Calculated properties

| crystal | space group | theory | volume per atom [Å³/atom] |
|---|---|---|---|
| Y3Mg3FeSb2 | #189 | DFT-PBE | 23.8 |